First-principles data

crystal & space group & system & method & remark & volume [Å³/atom] \\
\hline
Li2ZnSiSe4 & I-4 & - & r2SCAN50 & - & 22.3 \\
intermetallic In$_7$Sn$_2$ & P-31m & +0.8% biaxial strain in the (11-20) plane & HSE & - & 27.1 \\
lanthanum zinc silicide LaZnSi & I4$_1$md & - & N12 & - & 21.3 \\
cadmium tin selenide Cd$_3$SnSe$_4$ & I-42m & +2% uniaxial strain along [100] & mBEEF & - & 31.6 \\
BaMnSO & P2$_1$/m & -1% biaxial strain in the (010) plane & PET-OMat-S (machine-learned potential) & - & 21.1 \\
Sc2IrPd & P4/mmm & - & r²SCAN & - & 17.2 \\
MgAgAl4 & C2/m & +1.6% biaxial strain in the (001) plane & vdW-DF & - & 18.6 \\
titanium nickel hydride Ti$_2$NiH$_2$ & I4/mmm & - & HSE & doubtful: it relaxed to a cell whose proportions differ from the given one's by over 8% & 9.6 \\